First-principles data

Compound & Space group & Case & Method & Remark & Result \\
\hline
Ti₄N₃ & C2/m & - & r²SCAN & - & ΔEf -1.77 eV per atom \\
Cu₂MgGeTe₄ & I4̄2m & - & a search for surface states (r²SCAN) & a narrow gap among heavy atoms, without spin-orbit coupling & calculated extension of empty surface states into the gap from the conduction band edge 0.00 eV; calculated energy by which filled surface states extend into the bandgap 0.00 eV; calculated total in-gap energy width of surface states 0.00 eV \\
LuBi₈In₃Nb₄O₂₈ & P2/m & - & HSE06 & - & calculated energy band gap 3.11 eV \\
BaMgO2 & P3121 & (10-12) surface & r²SCAN & - & ionization potential (IP) 3.46 eV \\
NdCu₆In₆ & Immm & - & r²SCAN & - & K0 96 GPa \\
BaCuZn2 & Cmcm & (010) surface & the study of adsorption in HSE06 (starting from r²SCAN's structures) & - & ΔE_H* (HSE06) -0.477 eV \\
In2AlN3 & Cmc21 & - & r²SCAN & - & K0 162 GPa \\
Pb₁₅NbTe₂₄ & P1 & - & r²SCAN+rVV10 & - & atomic volume 33.8 Å3/atom \\
Li₂AcCu₉ & P4/mbm & - & r²SCAN & - & atomic volume 14.5 Å3/atom \\
L21 Co₂TaGa & - & (331) surface & r²SCAN+rVV10 & - & surface energy 3.10 J m-2 \\
NaSn₂P₂ & R3̄m & - & vdW-DF3-opt2 & - & ρ_calc 4.46 g/cm3; energy above the convex hull of competing phases -22 meV atom⁻¹; total density of states (TDOS) at EF 0.29 per eV per atom \\
LaPtSn₂ & Immm & - & r²SCAN+rVV10 & - & atomic volume 24.6 Å3/atom \\